Simulation summary

compound  symmetry  case  theory  V/N [A^3/atom]
Sn4Ge4SeSTe6  Pm, #6  -  GGA-PBEsol  27.0
Pb3SnCd2Te6  P-3m1  P-3m1 order with 17% unlike pairs  MACE-MPA-0 (machine-learned potential)  32.6